Computed values

DFT-r2SCAN run on CsMg3ZnP3 (space group Pmm2) finished: average Cs Bader charge = 0.79 e, average Mg Bader charge = 1.61 e, average Zn Bader charge = 0.50 e, average P Bader charge = -2.04 e
DFT-r2SCAN run on AlAuPtTi (space group #216) finished: mean atomic volume = 15.8 Å3/atom
r²SCAN+rVV10 run on GeS (space group I4/m) finished: shortest Ge–S distance = 2.38 angstrom
r²SCAN+U run on elpasolite CeCs₂F₆K finished: zz component of the Cs electric-field-gradient tensor in its principal axis system = 0.00 ×10²¹ V/m², zz component of the K electric-field-gradient tensor in its principal axis system = 0.00 ×10²¹ V/m², zz component of the Ce electric-field-gradient tensor in its principal axis system = 0.00 ×10²¹ V/m², zz component of the F electric-field-gradient tensor in its principal axis system = -0.96 ×10²¹ V/m², electric field gradient asymmetry η at the fluorine nucleus = 0.00
r²SCAN+rVV10 run on C₁₄H₁₂O₈Zn₂ (space group #88) finished: me* (∥ ab) = 4.8 m₀, me* along c = 5.2 m₀
DFT-r2SCAN run on ZnGa2Se2S2 (space group C2) finished: zz component of the Zn electric-field-gradient tensor in its principal axis system = -1.18 ×10²¹ V/m², electric field gradient asymmetry η at the zinc nucleus = 0.42, magnitude of the Zn quadrupole coupling constant = 3.49 MHz, highest Zn NQR frequency = 1.01 MHz, zz component of the Se electric-field-gradient tensor in its principal axis system = -19.7 ×10²¹ V/m², electric field gradient asymmetry η at the selenium nucleus = 0.56
r²SCAN+rVV10 run on Ca8Sb5P (space group I-4) finished: total DOS at the Fermi energy calculated with SOC = 0.56 per eV per atom
DFT-r2SCAN run on La3Au4Al7 (space group C2/m) finished: stiffness matrix element C46 = -7.1 GPa
DFT-r2SCAN run on Sc2Ir3Si (space group R-3m) finished: hyperbolic bandwidth = 0.00 eV, ⟨ε2^inter⟩ (800–2500 nm) = 41
DFT-r2SCAN run on Ca2NiAl4Sn2 (space group I4/mmm) (remark: metallic, and in good metals electrons carry most of the heat) finished: Pugh's ductility index (B/G) = 1.57, longitudinal elastic wave velocity (vl) = 5.28 km/s, shear wave velocity = 3.10 km/s, average sound velocity = 3.43 km/s, TD = 370 K, κL,min = 0.84 W m-1 K-1
r²SCAN+U run on CoFeSb4O12 (space group Cmmm) finished: net magnetic moment μ = 0.00 μB/atom
DFT-r2SCAN run on Pd₉Pt₂Rh (space group #123) finished: total DOS at the Fermi energy calculated with SOC = 1.46 per eV per atom
r²SCAN+rVV10 run on Br₄CaYb (space group #65) finished: E_form = -2.22 eV per atom
DFT-r2SCAN run on MnCoGa2 (space group P4/mmm) finished: plasma frequency ωp = 4.79 eV, √⟨v_F²⟩ = 5.38 ×10⁵ m/s, ρ·λ = 12.3 ×10⁻¹⁶ Ω m², plasma frequency along the direction where it is lowest = 4.33 eV, plasma frequency along the direction where it is highest = 5.60 eV, best-axis ρλ = 9.19 ×10⁻¹⁶ Ω m²
DFT-r2SCAN run on Zr2SnN (space group P63/mmc) finished: mean Bader basin volume V_Bader of Zr = 14.5 Å³, mean Bader basin volume V_Bader of Sn = 27.5 Å³, mean Bader basin volume V_Bader of N = 12.7 Å³
DFT-HSE06 run on BiO₄Rb₂Sb (space group #5) finished: calculated smallest direct gap = 3.01 eV, calculated Eg^SOC = 2.93 eV, calculated direct band gap with SOC = 2.93 eV